a single Cu adatom on monolayer WSe2 under 3% of biaxial tension
functional: HSE06//r2SCAN+rVV10
remark: the same calculation in r2SCAN+rVV10 missed its lab check on barriers
minimum activation energy for surface diffusion by hopping: 0.188 eV